crystal & symmetry & case & method & remark & result \\
\hline
Cu₂AlBS₄(100) & No. 82 & t_film = 12.7 Å & DFT (PBEsol) & doubtful: the cells may differ in a second way, such as a distortion that only some of them made, so their differences needn't come from the stated change & conduction band minimum below the vacuum level 4.89 eV \\
CsInBr₃(010) & No. 2 & t_film = 22.5 Å & DFT (PBEsol) & - & ionisation energy 5.79 eV \\
Pd₈Si₂P & No. 2 & - & r2SCAN meta-GGA & - & DOS near EF (about ±0.4 eV) 0.309 states/eV per atom \\
MgHgSe₂ & No. 15 & - & DFT (PBEsol) & - & hole eff. mass (directional harmonic avg.) 0.528 mₑ \\